{"formula": "m-ZrO2", "case": "oxygen vacancy defect, charge -1, spin 1/2, on the O site with 4 Zr at a mean 2.21 Å, about C1 symmetry, nucleus: Zr with 6 O at 2.10 to 2.29 Å, with the most spin", "xc": "HSE06", "remark": "hardly checked against measurements for such a metal; much of the isotropic part may be the PAW potential's error; the isotropic part is numerically unsure by about 3 MHz; the orbital term is left out, and may be large; the isotropic part lacks core polarization", "⁹¹Zr Fermi contact term A_iso [MHz]": 31.8}